[Boltzmann equation in r²SCAN+rVV10] InGa3As4 [P-43m]: share of the lattice thermal conductivity that is tunnelling between modes at 300 K by the Boltzmann equation in r2SCAN = 1.00 %, ratio of the best direction's lattice thermal conductivity to the worst's at 300 K by the Boltzmann equation in r2SCAN = 1.00, lattice thermal conductivity in its worst direction at 300 K by the Boltzmann equation in r2SCAN = 24.37 W/(m K), mean width of the phonons, as a share of their frequency, at 300 K by the Boltzmann equation in r2SCAN = 0.70 %, mean lattice thermal conductivity in r2SCAN with dispersion forces at 300 K = 24.4 W/(m K)
[Boltzmann equation in r²SCAN] iron diboride [Pnma, #62]: share of the lattice thermal conductivity that is tunnelling between modes at 300 K by the Boltzmann equation in r2SCAN = 0.40 %, ratio of the best direction's lattice thermal conductivity to the worst's at 300 K by the Boltzmann equation in r2SCAN = 1.13, lattice thermal conductivity in its worst direction at 300 K by the Boltzmann equation in r2SCAN = 50.64 W/(m K), mean width of the phonons, as a share of their frequency, at 300 K by the Boltzmann equation in r2SCAN = 0.40 %, mean lattice thermal conductivity at 300 K by the Boltzmann equation in r2SCAN = 53.10 W/(m K), mean lattice thermal conductivity in r2SCAN at 300 K in grains of 50 nm = 21.0 W/(m K)
[Boltzmann equation in r²SCAN] BeZn3O4 [I-42m, #121]: share of the lattice thermal conductivity that is tunnelling between modes at 300 K by the Boltzmann equation in r2SCAN = 0.90 %, ratio of the best direction's lattice thermal conductivity to the worst's at 300 K by the Boltzmann equation in r2SCAN = 1.10, lattice thermal conductivity in its worst direction at 300 K by the Boltzmann equation in r2SCAN = 21.60 W/(m K), mean width of the phonons, as a share of their frequency, at 300 K by the Boltzmann equation in r2SCAN = 0.90 %, mean lattice thermal conductivity in r2SCAN at 300 K = 23.0 W/(m K)
[Boltzmann equation in r²SCAN+rVV10] CuPt-ordered GaAs0.5P0.5 [R3m, #160]: share of the lattice thermal conductivity that is tunnelling between modes at 300 K by the Boltzmann equation in r2SCAN = 0.00 %, ratio of the best direction's lattice thermal conductivity to the worst's at 300 K by the Boltzmann equation in r2SCAN = 1.10, lattice thermal conductivity in its worst direction at 300 K by the Boltzmann equation in r2SCAN = 40.42 W/(m K), mean width of the phonons, as a share of their frequency, at 300 K by the Boltzmann equation in r2SCAN = 0.60 %, mean lattice thermal conductivity in r2SCAN with dispersion forces at 300 K = 42.98 W/(m K); vs experimental value: GaAs0.5P0.5 (alloy, F-43m): thermal conductivity = 0.14 W/(cm K) (polycrystal, 273 K, Te-, Se- or Si-doped, n = 2-4e18 cm-3)
[Boltzmann equation in r²SCAN] YInS3 [P21/m]: share of the lattice thermal conductivity that is tunnelling between modes at 300 K by the Boltzmann equation in r2SCAN = 9.83 %, ratio of the lattice thermal conductivity in r2SCAN at 300 K in the best direction to that in the worst = 1.87, lattice thermal conductivity in r2SCAN at 300 K in the worst direction = 1.22 W/(m K), mean width of the phonons, as a share of their frequency, in r2SCAN at 300 K = 5.0 %, mean lattice thermal conductivity at 300 K by the Boltzmann equation in r2SCAN = 1.72 W/(m K)
[Boltzmann equation in r²SCAN] BaZn2Si2O7 [Cmcm]: share of the lattice thermal conductivity that is tunnelling between modes at 300 K by the Boltzmann equation in r2SCAN = 11.48 %, ratio of the best direction's lattice thermal conductivity to the worst's at 300 K by the Boltzmann equation in r2SCAN = 1.71, lattice thermal conductivity in its worst direction at 300 K by the Boltzmann equation in r2SCAN = 1.98 W/(m K), mean width of the phonons, as a share of their frequency, at 300 K by the Boltzmann equation in r2SCAN = 2.35 %, mean lattice thermal conductivity at 300 K by the Boltzmann equation in r2SCAN = 2.76 W/(m K)
[Boltzmann equation in r²SCAN] strontium metaphosphate [P21/c, #14]: share of the lattice thermal conductivity that is tunnelling between modes at 300 K by the Boltzmann equation in r2SCAN = 16.14 %, ratio of the best direction's lattice thermal conductivity to the worst's at 300 K by the Boltzmann equation in r2SCAN = 2.14, lattice thermal conductivity in its worst direction at 300 K by the Boltzmann equation in r2SCAN = 1.27 W/(m K), mean width of the phonons, as a share of their frequency, at 300 K by the Boltzmann equation in r2SCAN = 2.80 %, mean lattice thermal conductivity in r2SCAN at 300 K = 1.82 W/(m K)
[Boltzmann equation in r²SCAN+rVV10] RhSbSe [P213, #198]: share of the lattice thermal conductivity that is tunnelling between modes at 300 K by the Boltzmann equation in r2SCAN = 0.71 %, ratio of the best direction's lattice thermal conductivity to the worst's at 300 K by the Boltzmann equation in r2SCAN = 1.00, lattice thermal conductivity in its worst direction at 300 K by the Boltzmann equation in r2SCAN = 18.15 W/(m K), mean width of the phonons, as a share of their frequency, at 300 K by the Boltzmann equation in r2SCAN = 0.23 %, mean lattice thermal conductivity in r2SCAN with dispersion forces at 300 K = 18.2 W/(m K)
[Boltzmann equation in r²SCAN] corundum-type Ta2Mg4O9: share of the lattice thermal conductivity that is tunnelling between modes at 300 K by the Boltzmann equation in r2SCAN = 6.94 %, ratio of the best direction's lattice thermal conductivity to the worst's at 300 K by the Boltzmann equation in r2SCAN = 1.09, lattice thermal conductivity in its worst direction at 300 K by the Boltzmann equation in r2SCAN = 7.50 W/(m K), mean width of the phonons, as a share of their frequency, at 300 K by the Boltzmann equation in r2SCAN = 1.61 %, mean lattice thermal conductivity at 300 K by the Boltzmann equation in r2SCAN = 7.73 W/(m K), mean lattice thermal conductivity in r2SCAN at 300 K in grains of 20 nm = 2.58 W/(m K)
[Boltzmann equation in r²SCAN] Zn2SrAs2 [P-3m1, #164]: share of the lattice thermal conductivity that is tunnelling between modes at 300 K by the Boltzmann equation in r2SCAN = 2.38 %, ratio of the best direction's lattice thermal conductivity to the worst's at 300 K by the Boltzmann equation in r2SCAN = 1.79, lattice thermal conductivity in r2SCAN at 300 K in the worst direction = 3.28 W/(m K), mean width of the phonons, as a share of their frequency, at 300 K by the Boltzmann equation in r2SCAN = 2.09 %, mean lattice thermal conductivity at 300 K by the Boltzmann equation in r2SCAN = 5.00 W/(m K)
[Boltzmann equation in r²SCAN+rVV10] niobium(IV) chloride [C2/m, #12]: share of the lattice thermal conductivity that is tunnelling between modes at 300 K by the Boltzmann equation in r2SCAN = 5.81 %, ratio of the best direction's lattice thermal conductivity to the worst's at 300 K by the Boltzmann equation in r2SCAN = 9.37, lattice thermal conductivity in its worst direction at 300 K by the Boltzmann equation in r2SCAN = 0.71 W/(m K), mean width of the phonons, as a share of their frequency, at 300 K by the Boltzmann equation in r2SCAN = 2.42 %, mean lattice thermal conductivity in r2SCAN with dispersion forces at 300 K = 2.76 W/(m K)
[Boltzmann equation in r²SCAN] RhGdTe [F-43m, #216]: share of the lattice thermal conductivity that is tunnelling between modes at 300 K by the Boltzmann equation in r2SCAN = 1.68 %, mean width of the phonons, as a share of their frequency, in r2SCAN at 300 K = 1.0 %